Simulation summary

compound & theory & smallest Al-C interatomic distance to the leaving ligand in the reactant [angstrom] & max. Al-C bond length, leaving ligand in reactant [angstrom] & total Wiberg-Mayer bond index to the leaving ligand & relaxed force constant of the bond that breaks [N/m] & QTAIM charge of the leaving ligand in the reactant [e] & electronic dissociation energy with fragments kept at their geometries in the reactant [kJ mol⁻¹] \\
\hline
gas-phase reaction Al(EtCp)3 → Al(EtCp)2 + EtCp & PBE0-D3(BJ) & 2.030 & 3.359 & 0.85 & 144 & -0.75 & 336 \\
gas-phase reaction AlCp3 → AlCp2 + Cp & PBE0-D3(BJ) & 2.033 & 3.364 & 0.85 & 133 & -0.75 & 336 \\